DFT results

Formula	Space group	Case	Method	Result
TiNb3CN3	P4/mmm	+1% biaxial strain in the (001) plane	DFT (r2SCAN)	calculated bandgap 0.00 eV
YGaTe2H2	Pmm2, No. 25	-	DFT (PBEsol)	unit-cell parameter a 3.461 Å; b-axis length 4.191 Å; cell parameter along the c axis 7.876 Å; density ρ 6.045 g cm⁻³; average nearest-neighbor distance ⟨dNN⟩ 2.303 Å